Computed values

Calculations on AgCu3Al2 (P3m1) with r²SCAN yield a V/N of 14 A^3/atom.